Computed values

YLuO3 [R3c], (11-20) surface, 8.5 Å film
functional: DFT-r2SCAN
calculated direct band gap: 3.721 eV

InI$_{2}$, thin (001)-oriented layer, ~11 Å thick, outermost I replaced by Br
functional: HSE12
calculated direct band gap: 2.968 eV

InGaS$_{2}$ [P6$_{3}$mc, no. 186], isolated sheet, 2L
functional: HSE06@PBE
calculated direct band gap: 2.313 eV

PbTi$_{2}$O$_{5}$ [Pmmn, no. 59]
functional: DFT-HSE06
calculated direct band gap: 4.233 eV

SrSn$_{2}$Se$_{3}$ [Pmc2$_{1}$, no. 26]
functional: DFT-PBEsol
calculated direct band gap: 0.225 eV

RbScS$_{2}$ [R$\bar{3}$m, no. 166]
functional: DFT-HSE06
calculated direct band gap: 3.700 eV

Na$_{4}$GaI$_{5}$(100) surface [C2/m, no. 12], 13.1 Å slab
functional: HISS
calculated direct band gap: 3.934 eV

Ga$_{4}$AlAs$_{5}$(100) surface [I$\bar{4}$, no. 82], 18.0 Å slab
functional: DFT-HSE06
calculated direct band gap: 1.649 eV
measured: Al0.2Ga0.8As (alloy, F-43m): band gap = 1.76 eV (film, low temperature, -400 mV bias, photocurrent onset)

In$_{5}$N$_{3}$P$_{2}$(11$\bar{2}$0) surface [R3m, no. 160], 7.5 Å slab
functional: r2SCAN+D3(BJ)-ATM
calculated direct band gap: 0.774 eV

LaPTe, thin (010)-oriented layer, ≈8-Å-thick layer with the outermost Te substituted by S, indices in the ordered crystal's lattice basis
functional: SCAN+rVV10
calculated direct band gap: 0.246 eV

GaAl$_{2}$PSb$_{2}$(100) surface [Imm2, no. 44], 8.4 Å slab
functional: DFT-HSE06
calculated direct band gap: 1.808 eV

ScAgP$_{2}$Se$_{6}$ [P$\bar{3}$1c, no. 163], isolated sheet, 3L
functional: DFT (LDA)
remark: doubtful: the cell may not be fully relaxed
calculated direct band gap: 1.605 eV

SrTeO$_{4}$(010) surface [P2/c, no. 13], 12.1 Å slab
functional: TPSS
calculated direct band gap: 2.367 eV

GeSi2 [Pmna]
functional: DFT-PBEsol
calculated direct band gap: 0.330 eV

MgS [P42/mnm], (100) surface, 10.2 Å film
functional: HSE12
calculated direct band gap: 5.012 eV

In$_{2}$PAs(100) surface [Pmn2$_{1}$, no. 31], 10.6 Å slab
functional: DFT-HSE06
calculated direct band gap: 1.530 eV